Calculated properties

SrTi2C2 (I4/mmm), on the lattice of SrMn2C2; SCAN; density of states within about 0.2 eV of the Fermi level: 0.471 states/eV per atom
Na2Ti2O5 (C2/m, No. 12); r2SCAN; mean distance from the Na site to its 3 nearest neighbours: 2.300 Å
Cu7AgO4 (C2/m, No. 12); r2SCAN; volume: 13.7 Å³ per atom
VMo3S2Se6 (P3m1, No. 156); rVV10; lowest optical phonon at the zone centre (negative if imaginary): 16.46 cm⁻¹
Hf2SnSiO8 (Cmm2, No. 35); BEEF-vdW; bulk modulus: 207 GPa
MgZnTe2 (Pmc21, No. 26); GW (G0W0 from r²SCAN); computed smallest direct gap: 2.981 eV
Hg2ZnSe3 (P3m1, No. 156), P = 8 GPa; HSE06; computed band gap: 0.59 eV
BeCdSi2P4 (I-4, No. 82); PBEsol; formation energy: -0.25 eV per atom